Calculated properties

dissociation of adsorbed CHOH into adsorbed CH and OH on the Si-terminated (112) surface of tetragonal WSi2; harmonic transition-state theory on r2SCAN+rVV10//rev-vdW-DF2 (remark: the same calculation in rev-vdW-DF2 missed its lab check on barriers; the surface itself rearranges); 200 °C forward rate constant, log10(k/s⁻¹) 7.2; 300 °C forward rate constant, log10(k/s⁻¹) 8.2; 400 °C forward rate constant, log10(k/s⁻¹) 8.8; log10 of the reverse rate coefficient in s⁻¹ per surface site at 300 °C, for unit coverages of the reacting species -10.8